Calculated properties

Formula & Symmetry & Method & Result \\
\hline
AlNb$_2$Ru$_6$Ti$_3$ & C2/m, #12 & r2SCAN & mean separation ⟨d⟩ between niobium and its 8 closest neighbors 2.674 Å; mean separation ⟨d⟩ between aluminum and its 8 closest neighbors 2.672 Å \\
GeNb$_3$V$_2$ & Cmmm, #65 & r2SCAN & mean separation ⟨d⟩ between niobium and its 8 closest neighbors 2.750 Å \\
TaNbPt2S6Se2 & Cm & r2SCAN+D3(BJ) & mean separation ⟨d⟩ between niobium and its 8 closest neighbors 2.643 Å; mean separation ⟨d⟩ between tantalum and its 8 closest neighbors 2.638 Å \\
AgCd$_3$NbTa$_5$ & Amm2, #38 & r2SCAN & mean separation ⟨d⟩ between niobium and its 8 closest neighbors 2.789 Å \\